First-principles data

According to LDA, trigonal Ge2NiCl6 [P-3] has an electron band mass of 2.15 m₀.